Simulation summary

Within RPBE, the aluminum oxide Al2O3 (R-3c) (corundum-type structure, in compression along [2-1-10], other stresses relaxed) (remark: not checked against measurements) is found to have an ideal compressive strength (first maximum of the true stress) of 35.0 GPa and a compressive engineering strain at peak stress of 11 %.
Within RPBE on rescaled rev-vdW-DF2 geometries, substitutional Ta at a site 4.0 Å below the Rh(110) surface (remark: the same calculation in rev-vdW-DF2 missed its lab check on pure metals) is found to have a ΔE_sub (Ta from Ta(s), Rh to Rh(s)) of -2.22 eV and a segregation energy E_seg with respect to the same type of site at a depth of 5.2 Å (negative if this site is favoured) of -0.11 eV.
Within transition-state theory on rev-vdW-DF2//r2SCAN+rVV10, the reaction [C5H4N]* + Mo(CO)6 → [C5H4N]Mo(CO)5* + CO at a full inhibitor layer of pyridine (bound by pyridine → C5H4N* + ½ H2; 4.6 per nm²) on clean (110) facet of Mo (1.54 nm² cell, gas at 10 Pa) (remark: not checked against measurements; a higher saddle may lie on the way; from a constrained structure, not a true saddle; with estimated vibrations) is found to have a log10 of the net rate per site in s⁻¹ at 150 °C, ignoring competing reactions of -39.3, a log10 of the net rate per site in s⁻¹ at 250 °C, ignoring competing reactions of -32.5 and a log10 of the net rate per site in s⁻¹ at 350 °C, ignoring competing reactions of -27.8.
A Cl atom (in ClF; bonded to F, and to Ru of the surface) of reacted ClF3 (split into ClF2 (on Ru) and F (on Ru)) on Ru(0001), with a full layer of H in fcc hollows (coverage 0.99 per nm²) was studied in RPBE ΔSCF on r2SCAN+rVV10 geometries (remark: not checked against measurements; other products may be lower), where its XPS chemical shift of Cl 2p3/2 vs. Cl bonded to 3 F in ClF3(g) (adsorbate-free surface work function added) equals -8.42 eV.